crystal & system & functional & remark & result \\
\hline
M-phase (P21/c) HfO2 (110) film with 5 layers of metal ions and vacuum on both sides & bare & r2SCAN+rVV10 & not checked against measurements & distance between cation planes 1 and 2, counting from the side with the higher vacuum potential 1.862 Å; distance between cation planes 2 and 3, counting from the side with the higher vacuum potential 1.587 Å; distance between cation planes 3 and 4, counting from the side with the higher vacuum potential 2.187 Å; distance between cation planes 4 and 5, counting from the side with the higher vacuum potential 1.295 Å \\
a free-standing (110) film of 8 cation layers cut from monoclinic (P21/c) ZrO2 & bare & r2SCAN+rVV10 & not checked against measurements & cation layer 1–2 spacing (surface layer = 1, avg. of both sides) 1.269 Å; cation layer 2–3 spacing (surface layer = 1, avg. of both sides) 2.277 Å; cation layer 3–4 spacing (surface layer = 1, avg. of both sides) 1.438 Å; cation layer 4–5 spacing (surface layer = 1, avg. of both sides) 2.187 Å \\